DFT results

Compound  Symmetry  System  experiment  Method  Remark  Result
Ga2Se2Te  I41md, tetragonal  -4.5% (110) biaxial strain  -  PBEsol  -  lowest optical phonon at the zone centre (negative if imaginary) 38.33 cm⁻¹
fluorite-type AuAl2  -  -  -  HSE06  -  lowest optical phonon at the zone centre (negative if imaginary) 228.2 cm⁻¹
Sc3Al2N5  R-3m, rhombohedral  -  -  r²SCAN  -  formation energy -1.81 eV per atom
HfFeCoGa  F-43m, cubic  -  -  PBEsol  -  elastic constant C44 113.7 GPa; Poisson's ratio (Hill average) 0.271; longitudinal speed of sound in a polycrystal 5.468 km/s; transverse speed of sound in a polycrystal 3.066 km/s; elastic Debye temperature 432.3 K
TeSeO6  R-3, rhombohedral  uniaxial strain ε = -1.2% along [0001]  -  PET-OMAD-S+D3(BJ) (machine-learned potential)  -  volume 10.6 Å³ per atom
Ag4SiGeSe5S  Cm, monoclinic  -  -  LDA  doubtful: it includes the strain energy of another functional's geometry  formation energy -0.12 eV per atom
HfThCl8  I-4m2, tetragonal  -  -  PBEsol  without LO-TO splitting  highest zone-center phonon frequency 345 cm⁻¹
LiMgZn3Al  R3m, rhombohedral  -  -  vdW-DF2  doubtful  density of states within about 0.4 eV of the Fermi level 0.303 states/eV per atom
Li2ZnGeSe4  I-42m, tetragonal  -  Li2ZnGeSe4 (monoclinic, Pc): band gap 2.5 eV (approximate value)  DD-PBE0  -  calculated smallest direct gap 2.444 eV
La2Cu  Pnnm, orthorhombic  -  -  WC  -  density of states within about 0.4 eV of the Fermi level 1.588 states/eV per atom
MgYScIn  F-43m, cubic  -  -  PBEsol  -  resistivity at 300 K 34.3 μΩ cm
beta1-Ni3Si  -  -  -  HSE06  -  volume 10.4 Å³ per atom